amorphous mixed oxide of indium, gallium and zinc in the atomic proportions 5:1:6, H atom (of a hydroxyl; nearest O at 0.978 and 1.64 Å; its O has Zn at 2.09 Å (which has 5 O), In at 2.13 Å (6 O)) at interstitial H (charge -1; as a hydroxyl; nearest metals In at 2.5 Å, In at 2.6 Å, Zn at 2.6 Å, Zn at 2.7 Å and In at 2.9 Å) by LAK on r²SCAN geometries (remark: such values missed their lab check, which had only other elements; a learned potential made the glass; it may ionize in a larger cell; metals trap two of the electrons, and in HSE06 such forms are almost never as stable as charge +1; includes a lasting rearrangement of the glass) → NQCC C_Q for ²H 0.238 MHz, asymmetry ηQ of the quadrupole coupling tensor 0.10